Within HSE06, interstitial O in amorphous In-Ga oxide (In:Ga = 1:1) (at a site where it rests at charge 0 as a peroxide ion, with O bonded to In at 2.26 Å, In at 2.31 Å, In at 2.41 Å, and O bonded to In at 2.16 Å, In at 2.30 Å) (remark: a learned potential made the glass; not checked against measurements, and a related check on crystals missed; a single hole may be bound too weakly; one site in one model; a lower form of another sort isn't counted) is found to have an effective two-electron correlation energy (U_eff) of -0.94 eV.
Within r²SCAN, Ga-vacancy defect near the interface of a pseudomorphically strained Al0.5Ga0.5N epilayer on GaN(0001) (3.5 Å deep in Al0.5Ga0.5N, from interface 2 (N-polar (000-1) GaN against Al0.5Ga0.5N), 4-fold N coordinated) (remark: one site in one model; the same calculation in HSE06 missed its lab check) is found to have a Hubbard U of the defect level, U_eff, with q = -1 as the middle charge state of 0.44 eV and a Hubbard U of the defect level, U_eff, with q = -2 as the middle charge state of 0.34 eV.
Within HSE06 (relaxed in HSE06), a-InGaZnO (In:Ga:Zn = 3:1:2) with one O atom replaced by N (O site, original bond lengths Zn–O 1.93 Å, In–O 2.17 Å, Zn–O 2.22 Å, In–O 2.26 Å) (remark: a learned potential made the glass; not checked against measurements, and a related check on crystals missed; one site in one model; includes a lasting rearrangement of the glass) is found to have an effective two-electron correlation energy (U_eff) of 0.01 eV.
Within HISS, an In vacancy near the interface of Al2O3 on In-terminated InP(001) (1.2 Å into the InP from interface 1, the upper cation-terminated (001) face of InP against Al2O3, at a site bonded to 2 O + 2 P) (remark: one site in one model; the defect moves or rebonds away from this site; the same calculation in HSE06 missed its lab check) is found to have a Hubbard U of the defect level, U_eff, with q = -1 as the middle charge state of 0.52 eV.
Within r²SCAN, V_Ga near the interface of SiO2 on polar GaN surfaces (6.0 Å into GaN from interface 1, Ga-polarity (0001) face of GaN touching SiO2, 4 bonds to N) (remark: one site in one model; not converged with the cell's size; an unsure charge correction; the same calculation in HSE06 missed its lab check) is found to have a Hubbard U of the defect level, U_eff, with q = -1 as the middle charge state of 0.38 eV and a Hubbard U of the defect level, U_eff, with q = -2 as the middle charge state of 0.36 eV.
an O vacancy near the amorphous SiO2/β-Ga2O3(010) interface (at a depth of 0.4 Å in amorphous SiO2 from interface 1, with 2 Ga and 1 Si nearest neighbors) was studied in r²SCAN (remark: one site in one model; not converged with the cell's size; the same calculation in HSE06 missed its lab check), where its Hubbard U of the defect level, U_eff, with q = +1 as the middle charge state equals -1.16 eV.
Within r²SCAN, near-interfacial O_i defect in an a-HfO2/a-In3GaZn2O8 stack (depth 1.0 Å in a-HfO2 from interface 1, q = +2: 2 Hf, 1 O and 1 Zn neighbours, q = -2: 1 Hf, 1 In and 1 Zn neighbours) (remark: one site in one model; includes a wider rearrangement of the stack; the defect moves or rebonds away from this site; not converged with the cell's size; the same calculation in HSE06 missed its lab check) is found to have a Hubbard U of the defect level, U_eff, with q = +1 as the middle charge state of 0.87 eV.
Ge on Si's site near the interface of HfO2/SiO2 on Si(001) (1.2 Å into the amorphous SiO2 from interface 2, the first interface of SiO2 with HfO2, at a site bonded to 4 O) was studied in r²SCAN (remark: one site in one model; includes a wider rearrangement of the stack; the same calculation in HSE06 missed its lab check), where its Hubbard U of the defect level, U_eff, with q = -1 as the middle charge state equals -1.25 eV.
a vacant arsenic site near the boundary between the Al2O3 overlayer and gallium-terminated GaAs(001) (7.6 Å into the GaAs from interface 1, the upper cation-terminated (001) face of GaAs against Al2O3, site bonded to 4 Ga) was studied in r²SCAN (remark: one site in one model; the same calculation in HSE06 missed its lab check), where its Hubbard U of the defect level, U_eff, with q = +2 as the middle charge state equals -0.28 eV, its Hubbard U of the defect level, U_eff, with q = +1 as the middle charge state equals 0.96 eV and its Hubbard U of the defect level, U_eff, with q = 0 as the middle charge state equals -0.05 eV.
interstitial O in amorphous In-Ga-Zn oxide (In:Ga:Zn = 1:4:1) (at a site where it rests at charge 0 as a peroxide ion, with O bonded to Ga at 2.06 Å, In at 2.26 Å, Zn at 2.29 Å, and O bonded to Ga at 1.97 Å, In at 2.17 Å) was studied in r²SCAN (remark: a learned potential made the glass; not checked against measurements, and a related check on crystals missed; a single hole may be bound too weakly; one site in one model), where its effective two-electron correlation energy (U_eff) equals -0.94 eV.
N on O's site near the interface of amorphous Al2O3 on amorphous InGaZnO4 (0.4 Å into the amorphous Al2O3 from interface 2, at a site bonded to 2 Al + 2 In) was studied in TASK (remark: one site in one model; includes a wider rearrangement of the stack; the same calculation in HSE06 missed its lab check), where its Hubbard U of the defect level, U_eff, with q = +1 as the middle charge state equals 0.77 eV and its Hubbard U of the defect level, U_eff, with q = 0 as the middle charge state equals -0.32 eV.
near-interface Si_Al in an a-Al2O3/a-SiO2 stack (4-coordinated site (all O) in amorphous Al2O3, 1.0 Å away from interface 2) was studied in HSE06 (remark: one site in one model; this method missed its lab check), where its Hubbard U of the defect level, U_eff, with q = 0 as the middle charge state equals -0.72 eV.